compound & case & method & remark & result \\
\hline
H atom adsorbed on Mo(321) at a C$_6$H$_6$ precoverage of 1.2 nm⁻² & 1.67 nm² surface supercell & rev-vdW-DF2 & - & total net Bader charge summed over the adsorbate atoms -0.47 e; adsorption-induced work function change 0.04 eV; ω$_{max}$ of the adsorbate (harmonic) 1254 cm⁻¹ \\
CH$_2$CH$_2$OH adsorbed on the MeCp-precovered Ir(111) surface (1.9 MeCp/nm²) & 1.61 nm² surface supercell & rev-vdW-DF2 & - & total net Bader charge summed over the adsorbate atoms -0.15 e; adsorption-induced work function change -0.26 eV; ω$_{max}$ of the adsorbate (harmonic) 3424 cm⁻¹ \\
HCHO adsorbed on Si-terminated NiSi$_2$(111) with 15.6 × 10¹⁴ atoms/cm² of predeposited Si & 1.15 nm² surface supercell & rev-vdW-DF2 & the surface itself rearranges; the layer rearranges into a lower form than its reference & total net Bader charge summed over the adsorbate atoms -1.36 e; adsorption-induced work function change -0.21 eV; ω$_{max}$ of the adsorbate (harmonic) 2982 cm⁻¹ \\
OH adsorbed on the MeCp-precovered Rh(211) surface (1.7 MeCp/nm²) & 1.78 nm² surface supercell & rev-vdW-DF2 & the layer has a lower arrangement that the search missed & total net Bader charge summed over the adsorbate atoms -0.46 e; adsorption-induced work function change 0.02 eV; ω$_{max}$ of the adsorbate (harmonic) 3581 cm⁻¹ \\
Ru(PF3)2 adsorbed on Al/Ru-terminated RuAl(110) & - & rev-vdW-DF2 & a pose with a barely broken bond is lower; some starts fell apart, so it may be short-lived & total net Bader charge summed over the adsorbate atoms -0.93 e; work function change upon adsorption at one adsorbate per 1.01 nm² 0.53 eV; ω$_{max}$ of the adsorbate (harmonic) 813 cm⁻¹ \\
chd adsorbed on Ru(0001) precovered with 1.9 chd per nm² & 1.59 nm² cell, chd: 1,3-cyclohexadiene & rev-vdW-DF2 & - & total net Bader charge summed over the adsorbate atoms -0.44 e; adsorption-induced work function change -0.19 eV; ω$_{max}$ of the adsorbate (harmonic) 3029 cm⁻¹ \\